* YLiSeTe [R3m, #160]: PBEsol mean atomic volume 25 A^3/atom
* rock salt PbS: rev-vdW-DF2 Γ-point frequency of the computational cell's topmost phonon branch 225.1 cm-1
* Ge4AsP3 [I4mm, #107], at a pressure of 9 GPa: vdW-DF3-opt1 calculated E_gap 0.0 eV
* PbTi5 [P2/m, #10]: HISS average DOS within approximately ±0.4 eV of the Fermi level 0.478 states/eV per atom
* YLiS2 [I4_1/amd, #141], +1.6% equibiaxial strain in (001), other strain components zero: SevenNet-l3i5 (machine-learned potential) energy relative to the unstrained structure 5.782 meV/atom, average of the two in-plane principal stresses (tension taken as positive) 2.656 GPa
* Ti3Mo3Al2 [Pmm2]: r2SCAN D_calc 6.428 g/cm^3, average nearest-neighbor distance ⟨dNN⟩ 2.543 angstrom, a 5.009 angstrom, b lattice parameter 5.051 angstrom, c 4.956 angstrom, ⟨dNN⟩ (Ti site, 14-fold coordination) 2.909 angstrom
* HfSiC2 [Pmc2_1, #26]: B3LYP calculated smallest direct gap 1.578 eV
* Bi2Sn2O7 [C2/m], at 12 GPa: rev-vdW-DF2 mean atomic volume 13 A^3/atom